DFT results

* HCl on fluorinated cubic bixbyite Y2O3(111) at 9.3 F nm⁻², coverage 0.52 per nm², reacted: split into Cl (on Y) and H (on O), 1 Cl-H bond opened: ωB97M-V//r2SCAN+rVV10 (remark: not checked against measurements; one of several forms of this termination; other products may be lower) reactive adsorption energy from the gas (negative if exothermic) -1.70 eV